Calculated properties

barium aluminum niobate(10-12) surface (space group P63/mmc) | r2SCAN (remark: may be polar) | specific surface energy: 1.29 J/m²
Ni4GeTe7(0001) surface (space group P3m1), nonmagnetic calculation | r2SCAN | specific surface energy: 0.13 J/m²
K2Cd2AsI3 (space group P-4m2) | r²SCAN+rVV10 | enthalpy of formation: -0.99 eV/atom
Nb2VAl(331) surface (space group Fm-3m) | r²SCAN+rVV10 | E_vac − EF: 4.30 eV
MgHg3Te4 (space group I-42m), (102) surface | r²SCAN+rVV10 | specific surface energy: 0.31 J/m²
Ru3Si (space group P4/mmm), (102) surface | r2SCAN | specific surface energy: 2.23 J/m²
LiCuCdSiSe2S2 (space group C2) | r²SCAN+rVV10 | enthalpy of formation: -0.78 eV/atom
Ti3Rh2AgAu (space group Cmmm) | r2SCAN (remark: the magnetic order is undecided) | largest atomic magnetic moment: 0.68 Bohr magnetons | saturation magnetization: 0.17 T | absolute spin polarisation at the Fermi level: 13 % | energy advantage of parallel spin alignment over the best alternative arrangement: 3 meV per magnetic atom
HfTa2Fe2CuInSb2(051) surface (space group Imm2), nonmagnetic calculation | r2SCAN (remark: may be polar) | specific surface energy: 2.02 J/m²
OsPd12Pt12Cu7 (space group Pm-3m) | revTPSS | enthalpy of formation: -0.06 eV/atom
CeTh6ZrO16 (space group R-3m) | HSE06 | calculated Eg: 3.08 eV
Cs5Sc4O8 (space group Cmmm) | r²SCAN+rVV10 | ρ_calc: 3.67 g/cc | decomposition energy ΔEd (compound minus competing phases): 55 meV atom⁻¹ | cohesive energy (E_coh): 5.30 eV/atom | electronic DOS g(EF): 0.08 per eV per atom
Ga7Al8SbAs16 (space group R3m), (01-18) surface | r2SCAN | specific surface energy: 0.65 J/m²
half-Heusler ScPdSb | r2SCAN | B0: 109 GPa
BiNi2GaO6 (space group R3) | HSE06 | largest atomic magnetic moment: 1.72 Bohr magnetons | saturation magnetization: 0.00 T | energy advantage of parallel spin alignment over the best alternative arrangement: -2 meV per magnetic atom
Sb3SeS3(001) surface (space group P-1) | r²SCAN+D4 | specific surface energy: 0.15 J/m²